First-principles data

amorphous Ga-Zn-O with Ga:Zn = 1:1, Zn atom (bonded to 4 O; 3.73 Å from the defect) at interstitial H (charge -1; as H on metal; nearest metals Zn at 1.6 Å, Ga at 2.1 Å, Ga at 2.4 Å, Zn at 3.0 Å and Zn at 3.1 Å) by LAK on r²SCAN geometries (remark: such values missed their lab check; a learned potential made the glass; usually not the lowest form at this charge; the sign means little, as η is near 1) -> zinc-67 quadrupolar coupling C_Q -30.4 MHz
amorphous In-Ga-Zn-O (In:Ga:Zn = 1:3:6), Zn atom (bonded to 4 O at 1.92 to 2.07 Å), sample 7, generated by quenching, no defect introduced by r2SCAN meta-GGA (remark: such values missed their lab check; a learned potential made the glass) -> zinc-67 quadrupolar coupling C_Q 24.9 MHz, asymmetry parameter of the nuclear quadrupole interaction 0.38
amorphous Ga-Zn-O with Ga:Zn = 1:5, Zn atom (bonded to 4 O and 1 H; to 4 O without the defect; 1.68 Å from the defect) at interstitial H (charge -1; as H on metal; nearest metals Zn at 1.7 Å, Zn at 1.7 Å, Ga at 2.9 Å, Zn at 3.2 Å and Zn at 3.2 Å) by HSE06 on r²SCAN geometries (remark: such values missed their lab check; a learned potential made the glass; usually not the lowest form at this charge) -> zinc-67 quadrupolar coupling C_Q -15.5 MHz
amorphous In-Zn-O with In:Zn = 1:5, Zn atom (bonded to 5 O at 1.98 to 2.23 Å), sample 5, generated by quenching, no defect introduced by HSE06 on r²SCAN geometries (remark: such values missed their lab check; a learned potential made the glass) -> zinc-67 quadrupolar coupling C_Q 13.7 MHz
amorphous Ga-Zn-O with Ga:Zn = 2:1, Zn atom (bonded to 4 O; 3.42 Å from the defect) at an O vacancy (charge +2; the missing O was bonded to 3 Ga; nearest metals Ga at 2.7 Å, Ga at 2.7 Å, Ga at 3.3 Å, Zn at 3.3 Å and Ga at 3.3 Å) by r2SCAN meta-GGA (remark: such values missed their lab check; a learned potential made the glass) -> zinc-67 quadrupolar coupling C_Q 17.4 MHz, asymmetry parameter of the nuclear quadrupole interaction 0.62
amorphous Ga-Zn-O with Ga:Zn = 1:2, Zn atom (bonded to 4 O at 1.91 to 2.00 Å), sample 3, generated by quenching, no defect introduced by HSE06 on r²SCAN geometries (remark: such values missed their lab check; a learned potential made the glass) -> zinc-67 quadrupolar coupling C_Q 15.2 MHz
amorphous In-Zn oxide (In:Zn = 1:2), Zn atom (bonded to 5 O; 3.94 Å from the defect) at an O vacancy holding two H (charge 0; as two H on metals; the missing O was bonded to 1 In and 3 Zn; nearest metals Zn at 1.9 Å, Zn at 2.0 Å, In at 2.1 Å, Zn at 2.7 Å and Zn at 2.9 Å) by LAK on r²SCAN geometries (remark: such values missed their lab check; a learned potential made the glass; the sign means little, as η is near 1) -> zinc-67 quadrupolar coupling C_Q 8.1 MHz
amorphous In-Zn-O with In:Zn = 1:3, Zn atom (bonded to 4 O; 2.83 Å from the defect) at an O vacancy with one H 2.5 Å away (charge -1; as H on metal; the missing O was bonded to 1 In and 3 Zn; the metals nearest to the vacant site are Zn at 1.5 Å, Zn at 1.7 Å, In at 2.1 Å, Zn at 2.1 Å and Zn at 3.1 Å) by HSE06 on r²SCAN geometries (remark: such values missed their lab check; a learned potential made the glass; it may ionize in a larger cell; metals trap two of the electrons, and in HSE06 such forms are almost never as stable as charge +1) -> zinc-67 quadrupolar coupling C_Q 22.4 MHz